First-principles data

crystal; space group; functional; net magnetization [μB/atom]
IrLiS2; R-3m; r2SCAN; 0.00
double perovskite MoCaBa2O6; -; r2SCAN; 0.00